Within DFT-PBE, a Zn dopant on an Al site (ZnAl) (next to 8 Al and 4 Ta) in Al6 Nb1 Ta1 (space group P4/mmm) (8.33% Zn) is found to have a unit-cell parameter a of 3.851 Å, a cell parameter along the c axis of 8.626 Å, an average distance from the dopant site to its 12 nearest neighbors of 2.823 Å and a volume change per atom of -0.043 %.